Simulation summary

Calculations on the Ga-for-Si substitution in layer 3 of a-Ti0.33(Si,Ge)0.67/Si0.5Ge0.5 interface sample 4 (site 2, NN: 1 Ge + 3 Si) with r2SCAN yield a volume added by the dopant of 1.70 Å³, an energy left once the dopant is taken out of 0.0014 eV and a volume change left once the dopant is taken out, in size of 0.20 Å³.